Calculated properties

compound	space group	system	theory	electron work function [eV]
hexagonal V3GaC2	P63/mmc, hexagonal	(10-10) surface plane, top layer 0.5 Ga (out of VGa), then V (out of VC), C (out of VC), VGa0.5 (out of VGa) and VC	DFT (r2SCAN)	4.2
Sc4SeS3	Cmmm	(010) surface, ending in Sc over 2 S	DFT (r2SCAN)	2.6